Computed values

* monoclinic HfO2 (space group P21/c), Nb on Hf's site next to interstitial H, charge -1, spin 1/2, about C1 symmetry, nucleus: O with 2 Hf at 2.02 to 2.11 Å and 1 Nb at 2.08 Å, 2.08 Å from the atom with the most spin: PBEsol on HSE06 geometries ¹⁷O A$_{iso}$ 4.89 MHz, uniaxial hyperfine constant b of the oxygen-17 nucleus (A∥ = a + 2b) -3.34 MHz, C$_Q$(¹⁷O) -1.08 MHz, Voronoi atomic spin population ρ 0.041 electrons
* hafnium zirconate (space group Pc, no. 7), substitutional C on the O site adjacent to substitutional Y on the Zr site, polar orthorhombic phase, Hf and Zr in alternate (001) planes, charge 0, spin 1/2, on the O site with 2 Hf and 1 Zr at a mean 2.11 Å, about C1 symmetry, nucleus: Hf with 6 O at 2.05 to 2.24 Å and 1 C at 2.17 Å, 2.17 Å from the atom with the most spin: DD-PBE0 on HSE06 geometries (remark: this charge is never the stable one) Voronoi atomic spin population ρ -0.007 electrons
* OH-terminated α-cristobalite SiO$_2$(101) with 4.9 single Si-OH groups per nm², band of the torsion of OH bonded to Si (one mode per cell) at the reacting site before the step Hf-O-H* + TiCl4 → Hf-O-TiCl3* + HCl (earlier: HfCl4 binds at O-H and loses Cl as HCl, then H2O replaces the grafted group's Cl with OH, releasing HCl (three times)), supercell cross-section 1.6 nm²: rev-vdW-DF2 (remark: not checked against measurements) infrared band strength per cell for out-of-plane polarisation 19 km/mol
* transition state of the gas-phase protolysis Rh(MeCp)(chd) + CH3OH → Rh(CH3O)(chd) + MeCpH, singlet path; MeCpH: 1-methylcyclopentadiene, chd: 1,3-cyclohexadiene: ωB97X-D3(BJ) magnitude of ν$_{imag}$ 1185 cm⁻¹, total Hirshfeld charge of the reactant 1 fragment 0.10 e